FrMg4P3 in P4/mmm / r2SCAN+rVV10 / hole effective mass m_h* in the (001) plane 2.2 m_e / m*_h,∥c 0.84 m_e
K4SnSe4 in Pnma / r2SCAN+rVV10 / m_h* (∥ a) 1.8 m_e / b-axis hole effective mass 4.8 m_e / m*_h,∥c 5.9 m_e